Calculated properties

formula & symmetry & case & functional & remark & magnetic moment per atom [μB/atom] \\
\hline
intermetallic Mn4RhCo3 & I4/mmm, #139 & - & PBEsol+SOC & - & 2.0 \\
intermetallic RuRhCoAl & P3m1, #156 & (11-20) surface plane, 6.8 Å thick film & GGA-PBEsol & - & 0.6 \\
Fe4CoSi (iron cobalt silicide) & P4/mmm, #123 & - & GGA-PBEsol & - & 1.5 \\
intermetallic UPb2 & Cmmm, #65 & - & PBEsol+SOC & - & 0.8 \\
perovskite O3VY & Pnma, #62 & (0 0 1) surface plane, 7.8 Å thick film & HSE06 & - & 0.4 \\
intermetallic MnRu5Al4 & P4/mmm, #123 & - & LDA & - & 0.2 \\
intermetallic Ta3Mo2Fe & P4/mmm, #123 & (1 1 0) surface plane, 4.5 Å thick film & HSE06 & - & 0.4 \\
intermetallic Ir2Co3NiAl2 & Pmmm, #47 & - & r²SCAN & - & 0.8 \\
LaCoSb2 (lanthanum cobalt antimonide) & P4/nmm, #129 & (1 0 1) surface plane, 4.0 Å thick film & GGA-PBEsol & - & 0.0 \\
FePdP & P4/nmm & (100) surface, 5.4 Å film & GGA-PBEsol & - & 0.6 \\
BaSrCrO4 (barium strontium chromium oxide) & P2_1/m, #11 & (0 1 0) surface plane, 11.5 Å thick film & HISS & - & 0.3 \\
SrCrMn2F8 (strontium chromium manganese fluoride) & Cmmm, #65 & (1 0 0) surface plane, 10.5 Å thick film & r2SCAN+rVV10 & not the ground state & 1.2 \\
Cd2CoAs2O8 & P-1 & - & GGA-PBEsol & - & 0.2 \\
intermetallic NiAgCu2 & R3m, #160 & (11-20) surface plane, 3.9 Å thick film & HSE06 & - & 0.2 \\
MnNi4Ge (manganese nickel germanide) & C2/m, #12 & (1 0 0) surface plane, 11.2 Å thick film & r²SCAN & - & 0.8 \\
MnZnGa4O8 (manganese zinc gallium oxide) & F-43m, #216 & - & BLYP & - & 0.4 \\